{"compound": "(100) CdK2SiTe4 surface", "space_group": "I-42m", "system": "12.7 Å film", "method": "LDA", "theoretical direct band gap [eV]": 1.338}
{"compound": "dihafnium silicide (Hf2Si)", "space_group": "P-62m", "method": "PET-MAD-S 1.6 (machine-learned potential)", "average volume per atom [Å3/atom]": 18.8}
{"compound": "(001) VCs2F4 surface", "space_group": "I4/mmm", "system": "7.3 Å film", "method": "vdW-DF2", "remark": "not the ground state; doubtful: the k-mesh, or the interpolation on it, may be too coarse", "largest local spin magnetic moment μ_spin [Bohr magnetons]": 2.605}
{"compound": "Sb3AsTe3", "space_group": "C2/m", "method": "BEEF-vdW", "DOS within ~0.4 eV of EF [states/eV per atom]": 0.181}
{"compound": "Cr2Ta2C3", "space_group": "P-1", "method": "r2SCAN-L", "DOS within ~0.4 eV of EF [states/eV per atom]": 0.518}
{"compound": "(100) WGaInO6 surface", "space_group": "P-421m", "system": "7.0 Å film", "method": "r2SCAN+rVV10", "E_surf [J m⁻²]": 1.29}
{"compound": "(010) In2AsSb surface", "space_group": "C2/m", "system": "10.1 Å film", "method": "PBEsol", "work function Φ [eV]": 4.49}
{"compound": "Sc5As3", "space_group": "P63/mcm", "system": "neutral interstitial As, 32-atom cell", "method": "PBEsol", "DOS within ~0.4 eV of EF [states/eV per atom]": 0.755}
{"compound": "Al3CuIr2Hf3", "space_group": "P31m", "system": "Au replacing Ir, 1 in 6", "method": "LDA", "DOS within ~0.4 eV of EF [states/eV per atom]": 0.343}
{"compound": "AlAg2Ba", "space_group": "R-3m", "method": "MACE-MPA-0 (machine-learned potential)", "shear modulus (VRH average) [GPa]": 19.32, "E_VRH [GPa]": 49.27, "C11 [GPa]": 84.08, "C12 [GPa]": 30.85, "C13 [GPa]": 13.34, "C33 [GPa]": 56.78}
{"compound": "AgSrSi", "space_group": "I-4m2", "system": "neutral Sr vacancy (next to 8 Ag and 4 Si), 30-atom cell", "method": "HSEsol", "DOS within ~0.4 eV of EF [states/eV per atom]": 0.453}
{"compound": "AlInO3", "space_group": "Cmc21", "method": "RPA@r2SCAN", "ΔHf [eV per atom]": -2.50}
{"compound": "Sn2TiS6", "space_group": "P-31m", "system": "2D sheet, 1 layer", "method": "LDA", "electron affinity χ [eV]": 6.43}
{"compound": "In5P3S3", "space_group": "Pm", "system": "Zn replacing In (next to 1 P and 3 S), 1 in 15", "method": "r2SCAN+rVV10", "theoretical width of the largest electronic gap close to EF [eV]": 0.526, "theoretical E_LUMO − E_HOMO [eV]": 0.508}
{"compound": "Mg3Zr2", "space_group": "R-3m", "system": "(10-11) surface, 11.0 Å film", "method": "r2SCAN", "E_surf [J m⁻²]": 1.21}
{"compound": "Y2SbTe", "space_group": "P4/mmm", "method": "rVV10", "remark": "doubtful", "DOS within ~0.4 eV of EF [states/eV per atom]": 0.383}